monoclinic Ga$_{2}$In$_{2}$Pt$_{3}$ (space group #12) | r²SCAN | magnitude of the Ga quadrupole coupling constant 27.6 MHz | highest Ga NQR frequency 14.6 MHz
tetragonal AlGeNi$_{6}$ (space group #123) | r²SCAN | minimum nickel–germanium bond distance d$_{min}$ 2.46 angstrom | Ni–Ni nearest-neighbor distance 2.46 angstrom | minimum nickel–aluminum bond distance d$_{min}$ 2.47 angstrom
orthorhombic Y$_{2}$Mo$_{3}$O$_{12}$ (yttrium molybdate) (space group #32) | r²SCAN | modulus of rigidity 31.7 GPa | Young's modulus (Y) 77.6 GPa | Poisson's ratio 0.23 | density ρ 3.86 g/cm³ | bulk modulus (K) 45.6 GPa | universal anisotropy index A^U 0.15; vs observed: Y2Mo3O12 (tetragonal, P-421m): density 4.79 g/cm³
monoclinic BCdF$_{5}$ (space group #15) | r²SCAN | E(VB) − E(VB−1) 0.27 eV
orthorhombic GaLa$_{4}$NTe (space group #63) | r2SCAN+rVV10 | bare plasma frequency ω$_{pl}$ 2.12 eV | root-mean-square Fermi velocity 2.62 ×10⁵ m/s | resistivity–mean free path product (ρλ) 32.0 ×10⁻¹⁶ Ω m² | plasma frequency along the direction where it is lowest 1.65 eV | largest principal value of ω$_{p}$ 2.33 eV | resistivity–mean free path product along the best axis 26.1 ×10⁻¹⁶ Ω m²
YbNi2P2 (space group I4/mmm) | r²SCAN | centre of gravity of the occupied P 3p states with respect to the Fermi energy -5.16 eV
triclinic La$_{5}$MnO$_{16}$Os$_{3}$ (space group #2) | r2SCAN+U | effective electron mass at 17° to the b* axis 1.6 m_e | electron mass 17° off the a-axis 1.7 m_e
monoclinic Cu$_{3}$Pd$_{4}$Pt$_{2}$ (space group #12) | r²SCAN | modulus of rigidity 44.7 GPa | Young's modulus (Y) 124 GPa | Poisson's ratio 0.39 | density ρ 13.3 g/cm³ | bulk modulus (K) 190 GPa | universal anisotropy index A^U 2.3
BaAg2SiTeS3 (space group Cm) | r2SCAN+rVV10 | m$_{e}$*[010] 0.20 m_e | conduction-band effective mass at 10° from the normal to the (001) plane 0.22 m_e | electron mass 10° off the a-axis 0.34 m_e
tetragonal Ba$_{2}$Ga$_{7}$Pt (space group #115) | r²SCAN | Ba 5p electron count per atom (filled states) 5.9 | centre of gravity of the occupied Ba 5p states with respect to the Fermi energy -13.48 eV | Pt 5d electron count per atom (filled states) 9.1 | centre of gravity of the occupied Pt 5d states with respect to the Fermi energy -3.07 eV | Ga 4s electron count per atom (filled states) 1.1 | centre of gravity of the occupied Ga 4s states with respect to the Fermi energy -6.38 eV
hexagonal AuGa$_{2}$Mg$_{6}$ (space group #189) | r²SCAN | compression modulus 56 GPa
orthorhombic Li$_{2}$HPO$_{4}$ (dilithium phosphate) (space group #31) | r2SCAN + spin-orbit coupling | E$_{g}$ (r2SCAN+SOC) 5.92 eV
triclinic K$_{2}$NaO$_{8}$ (space group #2) | r²SCAN | K 3p electron count per atom (filled states) 6.0 | K 3p-band center vs. VBM (occupied states) -13.47 eV | O 2p electron count per atom (filled states) 4.1 | O 2p-band center vs. VBM (occupied states) -5.17 eV
defect chalcopyrite CdAl2Te4 (space group I-4) | r2SCAN shifted to the HSE06 gap + spin-orbit coupling | refractive index for 589 nm light polarised normal to the c axis 2.97 | RI at 589 nm (along c) 2.96
Sr3GeS4 (space group Pmmm) | HSE06 | calculated smallest direct gap 2.35 eV | calculated E$_{g}$^SOC 2.24 eV
trigonal CrO$_{6}$SrTe (space group #149) | r²SCAN | magnitude of the Cr quadrupole coupling constant 30.7 MHz | highest Cr NQR frequency 15.4 MHz | zz component of the Te electric-field-gradient tensor in its principal axis system -6.11 ×10²¹ V/m² | η of the EFG at Te 0.82 | zz component of the O electric-field-gradient tensor in its principal axis system 9.69 ×10²¹ V/m² | η of the EFG at O 0.72
Ca₂CeH₈ (space group Immm, #71) | r²SCAN | mean atomic volume 10.2 Å³/atom
orthorhombic NiSn$_{4}$Sr (space group #63) | r²SCAN | imaginary dielectric function ε$_{2}$ (interband only) at 0.5 eV 112 | imaginary dielectric function ε$_{2}$ (interband only) at 0.75 eV 68 | imaginary dielectric function ε$_{2}$ (interband only) at 1 eV 46 | imaginary dielectric function ε$_{2}$ (interband only) at 1.25 eV 37 | imaginary dielectric function ε$_{2}$ (interband only) at 1.5 eV 32 | imaginary dielectric function ε$_{2}$ (interband only) at 2 eV 20
orthorhombic CoTi$_{3}$ (space group #63) | r²SCAN | Ti 3d electron count per atom (filled states) 2.9 | centre of gravity of the occupied Ti 3d states with respect to the Fermi energy -1.46 eV | Co 3d electron count per atom (filled states) 7.9 | centre of gravity of the occupied Co 3d states with respect to the Fermi energy -2.31 eV
Au4ZnGa (space group Cmc21) | r²SCAN | avg. Bader charge (Au) -0.34 e | avg. Bader charge (Zn) 0.66 e | avg. Bader charge (Ga) 0.69 e
NaCeOsH₆ (space group F4̄3m, #216) | r²SCAN | mean atomic volume 10.6 Å³/atom
orthorhombic Ca$_{2}$N$_{2}$Si (space group #64) | r²SCAN | reflectivity for light of wavelength 450 nm 20 % | reflectivity for light of wavelength 550 nm 18 % | reflectivity for light of wavelength 633 nm 16 % | reflectivity for light of wavelength 650 nm 15 %
CaYIr (space group F-43m) | r²SCAN | calculated band gap 0.00 eV
orthorhombic AuSc$_{2}$Si$_{3}$ (space group #69) | r²SCAN | modulus of rigidity 55.7 GPa | Young's modulus (Y) 144 GPa | Poisson's ratio 0.29 | density ρ 5.81 g/cm³ | bulk modulus (K) 105 GPa | universal anisotropy index A^U 0.57